1. gaseous HfHF2, name: difluorohydridohafnium: B2GP-PLYP-D3(BJ)//ωB97X-D3(BJ) (remark: not checked against measurements) ionisation energy (vertical) 8.15 eV, adiabatic IE 7.69 eV, EA_vert 0.86 eV, EA_ad 0.88 eV, vertical detachment energy of the anion 0.94 eV